At the CCSD(T)//PBE0-D3(BJ) level, the gas-phase reaction AlMe2(iPr) → AlMe2 + iPr (remark: not checked against measurements) shows a BDE at 298 K of 303.2 kJ mol⁻¹.

At the CCSD(T)//PBE0-D3(BJ) level, the gas-phase reaction YCp2(SiMe3) → YCp2 + SiMe3 (remark: not checked against measurements; the program warned about an electronic state) shows a BDE at 298 K of 255.6 kJ mol⁻¹.

At the ωB97M-V//PBE0-D3(BJ) in PySCF level, the gas-phase reaction AlH3(NEtMe2) → AlH2(NEtMe2) + H (remark: not checked against measurements) shows a BDE at 298 K of 379.9 kJ mol⁻¹.

At the r²SCAN-D4//PBE0-D3(BJ) level, the gas-phase reaction Nb(tBu)F4 → NbF4 + tBu (remark: not checked against measurements) shows a BDE at 298 K of 190.7 kJ mol⁻¹.

According to PBE0-D3(BJ), the gas-phase reaction SnMe3(Me-amd) → SnMe2(Me-amd) + Me (Me-amd: N,N'-dimethylacetamidinato) has a BDE at 298 K of 275.3 kJ mol⁻¹ and an entropy change of the reaction at 298 K and 1 bar of 175 J/(mol K).

At the CCSD(T)//PBE0-D3(BJ) level, the gas-phase reaction ZnF → Zn + F shows a BDE at 298 K of 282.9 kJ mol⁻¹.

At the CCSD(T)//PBE0-D3(BJ) level, the gas-phase reaction ZrCl3(NiPr2) → ZrCl3 + NiPr2 (remark: not checked against measurements) shows a BDE at 298 K of 392.8 kJ mol⁻¹.

According to ωB97M(2)//PBE0-D3(BJ), the gas-phase reaction Ta(NtBu)(NEtMe)3 → Ta(NtBu)(NEtMe)2 + NEtMe (remark: not checked against measurements) has a BDE at 298 K of 389.9 kJ mol⁻¹.